CH3C(C)C(CH)O adsorbed on Ru(0001) | r2SCAN+rVV10//rev-vdW-DF2 (remark: the same calculation in rev-vdW-DF2 missed its lab check) | formation energy taking CH4(g), H2O(g) and H2(g) as reference states 5.02 eV
gaseous Ni(tfac)2, tfac: trifluoroacetylacetonato | ωB97M(2)//PBE0-D3(BJ) (remark: a ground state's spin is unsure) | energy of the triplet above the singlet 40.4 kJ/mol
clean TiO2 anatase (101), ordered monolayer of the phosphonic acid C12H11O3P (R-PO(OH)2 → RPO3H* + H*, R = biphenyl-4-yl, H* on a surface anion), 5.17 molecules per nm², 2 per cell | rev-vdW-DF2 (remark: this kind of calculation missed its lab check; such changes were mostly too negative; not every molecule is bonded to the surface; protons moved, so the layer isn't quite the equation's product) | WF shift vs. uncoated substrate (flat-band vacuum-level step) -1.77 eV
diamond cubic Si, Co_Si center, charge -2, spin 3/2, about Td symmetry, nucleus: Co with 4 Si at 2.31 Å, part of the defect and with the most spin | r2SCAN on HSE06 geometries (remark: not checked against measurements; sensitive to the k-mesh) | ⁵⁹Co nuclear quadrupole coupling constant 0.00 MHz